First-principles data

Crystal; Space group; Functional; Volume [Å³ per atom]
YScAu₂Si₂; P3m1; DFT (PBEsol); 18.5